According to r2SCAN+rVV10, the removal of one surface atom as CO2(g) on diamond(111), with one H on each top C atom, after adsorbing 2.3 O per nm² (0.88 nm² cell) (remark: not checked against measurements; an upper bound) has a removal energy (at the easiest site found, with any ligands taken from the surface) of 3.49 eV.